Calculated properties

crystal  system  method  mean Mn–O_ligand bond distance [Å]  mean Mn–O(aqua) distance [Å]  number of solute–H···OH₂ hydrogen bonds to the outer waters  number of H-bonds accepted by the solute from the outer waters
[Mn(NO3)(H2O)5]⁺ in aqueous solution  octahedral, sextet, ligand bound by 1 O; ligand, in any protonation state: nitrate  B3LYP-D4/C-PCM with 12 explicit outer waters  2.296  2.222  9  6